Q: What does r2SCAN+rVV10 give for HNMe2 adsorbed on fluorinated α-Al2O3(0001), with 5.1 terminal F and 5.1 bridging F per nm² (coverage 0.73 per nm², intact) (remark: a bond of the surface opens)?
A: The shortest N-Al bond length between adsorbate and surface is 1.98 angstrom, the min. d(H···F), H-bond with the adsorbed molecule's N-H as the donor is 1.96 angstrom, the maximum change in C–N bond length upon adsorption is 0.041 angstrom and the maximum change in C–H bond length upon adsorption is -0.013 angstrom.

Task: estimate the r2SCAN molecular dynamics result for the recoil ejection of HfBr from the surface of amorphous HfO₂ with 6.7 OH per nm², then with OH replaced by Br at 0.8 per nm² (COM kick to HfBr along the outward normal, E_recoil = 15.79 eV, 6 Hf-O bonds to slab, group's Hf at depth 2.37 Å from topmost atom, A_cell = 1.19 nm², T = 0 K, one run) (remark: may be off, as the trajectory didn't conserve energy well; a learned potential made the glass).
Answer: potential energy gain after 16.3 fs 1.68 eV, potential energy gain after 32.8 fs 3.31 eV, potential energy gain after 50.8 fs 4.52 eV, potential energy gain after 70.3 fs 6.02 eV, potential energy gain after 91.3 fs 7.72 eV and potential energy gain after 118.3 fs 7.98 eV

Task: estimate the rev-vdW-DF2 result for BHOC(CH₃)(CHC(CH₃)(O))* → acac* + BH* on Rh(100) (acac: acetylacetonate) (remark: a lower path, on which other bonds change too, may exist; the barrier may be far too high, as the path may not begin at the reactant's lowest pose; further bonds break past the saddle).
Answer: d_TS(B-O), breaking bond 2.03 angstrom, magnitude of the imaginary frequency at the transition state in the rigid-slab approximation 262 1/cm, net Bader charge of the adsorbate at the transition state -0.35 e and E_ZPE(TS) − E_ZPE(IS) -0.03 eV

Task: estimate the r2SCAN with a full core hole result for the mean spectrum of 8 random O atoms in amorphous multicomponent oxide with In, Ga and Zn cations in a mole ratio of 1:1:2 (defect-free, melt-quenched sample 6, broadened by 1 eV, energy scale aligned to the experimental peak of ZnO) (remark: such values missed their lab check; a learned potential made the glass).
Answer: X-ray absorption onset E_onset at the O K edge (0.25 Mb criterion) 531.98 eV, centroid energy of the O K-edge absorption spectrum between 528 and 548 eV 538.60 eV and O K-edge NEXAFS peak energy (sole peak) 534.2 eV

Task: estimate the optB88-vdW//rev-vdW-DF2 result for CH₃OH adsorbed on Mo(321) in the presence of 1.2 preadsorbed ethylbenzene molecules per nm² (1.67 nm² cell, PhEt: ethylbenzene) (remark: the same calculation in rev-vdW-DF2 missed its lab check on clean surfaces).
Answer: chemisorption or physisorption energy (negative if bound) -0.95 eV

Q: What does r2SCAN on r2SCAN+rVV10 geometries give for a vacuum-separated Hf₀.₅Zr₀.₅O₂ (011) slab containing 8 cation planes and constructed from the non-centrosymmetric orthorhombic structure (space group Pca2_1) (3 HCl adsorbed for every 37 Å² of each face, alternately stacked Hf and Zr planes, polar direction parallel to c) (remark: not checked against measurements; includes the effect of the field from its faces' net charge; it may have no barrier to the lower form; only metastable)?
A: The surface excess energy per unit area relative to the parent crystal and gaseous HCl at 0 K, averaged over both sides is -0.058 J/m^2 and the excess energy over the bulk monoclinic (P21/c) polymorph and free HCl molecules at 0 K is 37.5 meV per cation.

Task: estimate the r2SCAN result for the O atom (of those within 4 Å) whose 1s level changes most at an O vacancy (charge 0) in amorphous multicomponent oxide with In, Ga and Zn cations in a mole ratio of 1:1:4 (remark: such values missed their lab check; a learned potential made the glass; some sites may ionize in a larger cell; some sites include a lasting rearrangement of the glass).
Answer: ¹⁷O NQCC magnitude abs(C_Q), averaged over the 3 sites where it is bonded to 1 In, 1 Ga and 2 Zn 2.73 MHz and ¹⁷O quadrupole coupling constant magnitude C_Q averaged over the 5 sites where the ¹⁷O bonds to 4 Zn 1.94 MHz

Q: What does HSE06 give for an O vacancy near the interface of amorphous Y2O3 on amorphous SiO2 (4.3 Å into the amorphous Y2O3 from interface 1, at a site bonded to 3 Y, Fermi level at the VBM of amorphous Y2O3, against O2 molecules) (remark: one site in one model; a lower structure may be missing; not checked against measurements)?
A: The E_f (q = +2) is -1.67 eV.

Task: estimate the r2SCAN on HSE06 geometries result for a N–Ta defect pair (N(O)–Ta(Zr)) in monoclinic ZrO₂ (charge state -1, total spin 1/2, O site with CN = 4 (avg. O–Zr 2.21 Å), point group ≈ C1).
Answer: total nitrogen spin population 0.03 electrons, total oxygen spin population 0.22 electrons, total tantalum spin population 0.52 electrons and total zirconium spin population 0.23 electrons

Task: estimate the HSE06//r2SCAN+rVV10 result for amorphous SiO₂ with free OH (rearranged, 1.4 HCl adsorbed per nm²) (periodic surface cell, 1.45 nm² in area) (remark: a rebuilt layer, which a real surface needn't reach; one patch of a glass that a learned potential made).
Answer: HOMO level of the slab's upper half relative to vacuum -9.16 eV and E_CBM − E_vac for the slab's top half -1.65 eV

Task: estimate the r2SCAN+rVV10 result for the reaction C=C + NH3 → C(NH2)-CH of one molecule with one C=C bond in C₉₆H₅₄ model of a-C:H at 36 at% H (at one 1.36 Å bond picked for a low transition state, with the attacked C bonded to 3 C, and the double bond's other C to 3 C at angles of 117° and 124° to the bond) (remark: the glass is a bond-switching model).
Answer: ΔE_ZPE (free gas + empty glass → pre-reactive complex) 0.11 eV, transition-state ΔZPE with respect to the free molecule and the bare glass 0.02 eV and ZPVE contribution to the reaction energy ΔE_r (w.r.t. the gas-phase reactant and guest-free glass) 0.19 eV

Task: estimate the RPBE//rev-vdW-DF2 result for the decomposition of SiH₂I₂* to SiHI₂* + H* over silicon-terminated NbSi₂(101̄2) with preadsorbed fluorine (16.3 atoms/nm²) (slab area 1.53 × 10⁻¹⁴ cm² per cell) (remark: the surface itself rearranges; it may split as it lands; the layer has a lower arrangement that the search missed; the layer rearranges into a higher form than its reference, and a lower one may exist; may include a further rebuilding of the surface; only an estimate, as no saddle converged; the reactant is unbound in this method, so this means little).
Answer: activation barrier relative to the adsorbed reactant 2.64 eV

Task: estimate the rev-vdW-DF2 result for atomic hydrogen incorporated interstitially just below the (101̄0)-oriented Ru surface (hydrogen overlayer of 14.4 atoms/nm² (10 per cell), most loosely bound atom at its most stable interstitial site within a depth of 2.15 Å, others left adsorbed).
Answer: wavenumber ν̃ of the lowest of three localised hydrogen vibrations in a static lattice 830 1/cm, median of the three hydrogen vibration frequencies in the rigid-lattice approximation 913 1/cm and highest of the three vibrational frequencies of H (host atoms fixed) 962 1/cm

Task: estimate the rev-vdW-DF2 result for an ordered monolayer of the phosphonic acid C8H19O3P (R-PO(OH)2 → RPO3* + H2, R = octyl) on bare (111)-oriented nickel surface (3.21 molecules/nm², 1 per cell) (remark: not checked against measurements; uncertain by about 0.2 μB).
Answer: change in spin moment of the ferromagnetic slab upon adsorption 0.4 μB per molecule

Q: What does r2SCAN give for a F–Ti defect pair (F(O)–Ti(Mg)) in periclase (MgO) (ground-state structure at each charge state q) (remark: the pair may not be bound; not checked against measurements)?
A: The Ω_rel for q = +2 with E_F at the valence-band maximum is 6.3 Å3 and the V_rel (q = +2, E_F = CBM) is 25.9 Å3.

Task: estimate the HSE06 result for a Si dangling bond (backed by two Si and one Ge, a model of the Pb1 centre) with added SH near the interface of SiO₂ on Si₀.₇₅Ge₀.₂₅(001) pseudomorphic to Si (1.0 Å from interface 1 on the Si₀.₇₅Ge₀.₂₅ side) (remark: one site in one model; shallow levels aren't counted; a lower structure may be missing; the passivant also bonds to other atoms; its depth differs with its charge).
Answer: stable charge state q for E_F anywhere in the Si₀.₇₅Ge₀.₂₅ band gap 0.00 e

Q: What does LC-ωPBE-D3(BJ)/SMD//B3LYP-D4 give for the aqueous cleavage of the Zr-N bond of Zr(OH)3-NH2 (a cluster model of the oxidised surface of a nitride of Zr) by H3PO4 (3 further explicit waters, etchant at 1 mol/L, an alternative to the lowest path found, a path on which the metal first binds the new group) (remark: this method missed its lab check; the metal has fewer neighbors than in many solids, so may react far more easily than its film; the metal may hold too few waters; ωB97M-V's barriers on metals are below measured ones)?
A: The activation free energy at 25 °C (largest rise from the reactants or any earlier minimum) is 60.1 kJ mol⁻¹.

Task: estimate the r2SCAN+rVV10 result for wurtzite-structure ZnS with 33.3% of its cation sites occupied by Ca (σ = 0, single SQS configuration, Zn₃₂Ca₁₆S₄₈) (remark: not checked against measurements).
Answer: thickness-mode electromechanical coupling coefficient kt² 15.9 %

Q: What does LAK on r2SCAN geometries give for an H atom (neighbours Zn at 1.58 Å (which has 2 O), In at 2.15 Å (5 O), In at 2.42 Å (4 O); nearest O at 2.51 and 2.52 Å) at an O vacancy with one H 2.0 Å away (charge -1; as H on metal; the missing O was bonded to 1 In and 3 Zn; the metals nearest to the vacant site are In at 1.6 Å, Zn at 1.9 Å, Zn at 2.1 Å, Zn at 2.6 Å and Zn at 3.3 Å) in amorphous oxide of In and Zn in the atomic ratio 1:1 (remark: such values missed their lab check, which had only other elements; a learned potential made the glass; it may ionize in a larger cell; metals trap two of the electrons, and in HSE06 such forms are almost never as stable as charge +1)?
A: The ²H quadrupolar coupling constant (C_Q) is 0.074 MHz and the quadrupolar asymmetry is 0.11.

Task: estimate the HSE06 result for Fe on Ga's site next to Zn on Ga's site in β-Ga2O3 in C2/m (charge -1, spin 5/2, on the Ga site with 4 O at a mean 1.84 Å and the Ga site with 6 O at a mean 2.00 Å, about C1 symmetry, nucleus: O with 2 Ga at 1.84 to 1.94 Å and 1 Fe at 1.97 Å, 1.97 Å from the atom with the most spin).
Answer: ¹⁷O A-tensor eigenvalue of smallest magnitude -9.14 MHz, intermediate-magnitude principal value of the ¹⁷O hyperfine tensor -11.6 MHz, principal component of A(¹⁷O) with the largest absolute value -17.9 MHz and core correction A_1c to the ¹⁷O Fermi-contact hyperfine coupling 3.35 MHz

Q: What does HISS give for O vacancy with added H near the amorphous Al₂O₃/amorphous SiO₂ interface (in the amorphous Al₂O₃, 2.6 Å away from interface 1) (remark: one site in one model; includes a wider rearrangement of the stack; not checked against measurements)?
A: The energy gain on capture of a free H atom (positive if bound) without change of the charge state 0 is 2.56 eV.

Task: estimate the optB86b-vdW on r2SCAN geometries result for Ti diffusing by the vacancy mechanism in HfB₂ in P6/mmm (replacing hafnium, with a hafnium-site vacancy as its partner) (remark: not checked against measurements; activation energies built on it missed their lab check).
Answer: barrier to migration parallel to the (001) plane 6.19 eV, upper-bound activation energy for migration in three dimensions 8.79 eV and highest saddle-point energy for solute jumps, relative to the most stable solute–vacancy pair 5.60 eV

Task: estimate the BEEF-vdW on rev-vdW-DF2 geometries result for an ordered monolayer of the phosphonic acid C10H6F17O3P (R-PO(OH)2 → RPO3* + H2, R = 1H,1H,2H,2H-perfluorodecyl) on bare (111)-oriented platinum surface (3 molecules/nm², 1 per cell) (remark: not checked against measurements).
Answer: per-molecule reaction energy ΔE_r (from the uncoated surface and gaseous reactant, ΔE_r < 0 favorable) -0.11 eV and work function of the unfunctionalized surface 5.92 eV

Task: estimate the harmonic transition-state theory on optB88-vdW//rev-vdW-DF2 result for the reaction AlCl2I* → AlCl2* + I* on Al-terminated Ni2Al3(10-11) (remark: the same calculation in rev-vdW-DF2 missed its lab check on barriers).
Answer: log10 of the forward rate constant in s⁻¹ at 200 °C 9.9, log10 of the forward rate constant in s⁻¹ at 300 °C 10.4, log10 of the forward rate constant in s⁻¹ at 400 °C 10.8, common logarithm of the rate constant of the back reaction in s⁻¹ per site, at 300 °C and unit coverages 10.0 and log10 of the fraction of gas-phase collisions with the surface that lead to reaction at 300 °C 0.0